Calculated properties

| Crystal | System | Method | Remark | Result |
|---|---|---|---|---|
| CHCH2CO/Ir(100) adsorption system | - | rev-vdW-DF2 | - | net Bader charge on the adsorbate -0.30 e; work function change on adsorption (one adsorbate per 1.19 nm²) -0.27 eV; highest harmonic wavenumber of the adsorbate 2951 cm-1 |
| N2H4* on CH2CHCH2-precovered Rh(211), 2.8 CH2CHCH2 nm⁻² | slab cell with a surface area of 1.07 nm² | rev-vdW-DF2 | - | net Bader charge on the adsorbate 0.26 e; work function change on adsorption -0.52 eV; highest harmonic wavenumber of the adsorbate 3396 cm-1 |
| CH2OH adsorbed on Ru(0001) precovered with trimethylenemethane at 2.9 per nm² | 1.02 nm² cell, tmm: trimethylenemethane | rev-vdW-DF2 | - | net Bader charge on the adsorbate -0.33 e; work function change on adsorption -0.01 eV; highest harmonic wavenumber of the adsorbate 3492 cm-1 |
| atomic I adsorbed on Si-terminated C54-TiSi2(111) precovered with 6.6 I per nm² | 1.36 nm² cell | rev-vdW-DF2 | the surface itself rearranges | net Bader charge on the adsorbate -0.34 e; work function change on adsorption -0.02 eV; highest harmonic wavenumber of the adsorbate 134 cm-1 |
| H(ads) on Mo(321) predosed with I to 6.3 atoms per nm² | slab cell with a surface area of 1.11 nm² | rev-vdW-DF2 | - | net Bader charge on the adsorbate -0.41 e; work function change on adsorption 0.05 eV; highest harmonic wavenumber of the adsorbate 1373 cm-1 |